Sc3TaO7 (space group Cmcm) / r2SCAN+SOC / valence-band spin-splitting energy 0.00 meV / VB spin-splitting coefficient α 0.00 eV Å / energy separation of the spin-split conduction bands 0.00 meV / conduction-band spin-splitting coefficient α 0.00 eV Å
orthorhombic SrCaCuTe3 (space group Cmcm) / r2SCAN+rVV10 / CIE 1976 lightness 46 / a* -5 / CIELAB yellow-blue coordinate b* -12 / C*_ab 13